DFT results

AM05 predicts that the (11-20) surface of HfZr [P-6m2] (7.9 Å film) has a surface energy of 2.06 J/m². PBEsol gives NiCoMn$_{2}$P$_{2}$ [P2$_{1}$/m] a lattice constant a of 5.779 Å, a lattice constant b of 3.410 Å, a lattice constant c of 6.618 Å, a density of 7.370 g/cm³, a mean distance to the nearest neighbour of 2.219 Å and a β of the conventional cell of 90.44 °. WC gives AlInCdO$_{4}$(11$\bar{2}$0) [R3m] (film 6.7 angstroms in thickness) a theoretical smallest direct gap of 1.254 eV. PBEsol predicts that the (010) surface of Ti3CN2 [Cmmm] (6.4 Å film) has a density of states within about 0.2 eV of the Fermi level of 0.268 states/eV per atom. PBE predicts that sulfur-site phosphorus (site 3 of 4) in Nb$_{3}$S$_{2}$O$_{2}$ [Pm] (12.5% P doping) has a density of states within about 0.4 eV of the Fermi level of 0.414 states/eV per atom. PBE gives a neutral aluminum self-interstitial in ordered Ga$_{0.5}$Al$_{0.5}$P [Pmn2$_{1}$] (32-atom simulation cell) a largest shift of a host atom of 0.141 Å. PBE+D3(BJ) predicts that a neutral Se vacancy in Ga2TeSe [P-6m2] (32-atom cell) has a mean outward shift of the defect site's first shell of neighbours of -0.114 Å and a largest shift of a host atom of 0.439 Å. HSE06@PBE gives RbTl$_{5}$Cl$_{5}$Br [Pmmm] a theoretical widest gap near the Fermi level of 3.310 eV and a theoretical gap between filled and empty levels of 3.310 eV.